Simulation summary

compound & space group & system & functional & remark & result \\
\hline
ScIn3GaN5 & Imm2 & (100) surface, 3.4 Å film & r²SCAN & - & mean distance to the nearest neighbour 1.983 Å; distance between the film's outermost nuclei 5.105 Å; shortest distance between two atoms 1.830 Å \\
Hg3Se2Te & Cc & As substituting for Te, 1 in 6 & SG4 & - & calculated gap between filled and empty levels 0.000 eV \\
Re4Al11 & P-1 & neutral C interstitial, 30-atom cell & LDA & - & density of states within about 0.4 eV of the Fermi level 0.288 states/eV per atom \\
tetragonal AlPt$_{3}$ & P4/mbm & Ga dopant on an Al site (Ga$_{Al}$), sublattice concentration 1/8 & PBEsol & - & substitution energy 0.97 eV \\
As$_{4}$BeSn$_{2}$Zn & I-4 & - & r²SCAN & - & volume 23.7 Å³ per atom \\
MoTa$_{3}$W$_{3}$ (11-20) & R3m & film 4.5 angstroms in thickness & PBEsol & - & work function 4.63 eV \\
SbSe$_{2}$Tl & P1 & As dopant on a Se site (As$_{Se}$) (site 2 of 4), sublattice concentration 1/24 & PBEsol & doubtful & net spin moment of the cell 0.298 μB; largest spin moment on one atom 0.069 μB \\
Mn16SiGe & C2/m & - & PBEsol & - & volume 10.6 Å³ per atom \\
Al$_{3}$Au$_{2}$Hf$_{3}$Ir (10-10) & P-62m & film 11.6 angstroms in thickness & r²SCAN & - & mean distance to the nearest neighbour 2.599 Å; distance between the film's outermost nuclei 10.13 Å; shortest distance between two atoms 2.531 Å \\
PbGeSe2 & Cm & - & LDA & - & energy of mixing from GeSe and PbSe in the R-3m structure 41.26 meV/atom \\
GaInO$_{3}$ II & - & Be dopant on an In site (Be$_{In}$), sublattice concentration 1/6 & r²SCAN & - & substitution energy 2.03 eV \\
TiMoTe4 & P-3m1 & - & SCAN & - & density of states within about 0.4 eV of the Fermi level 0.306 states/eV per atom \\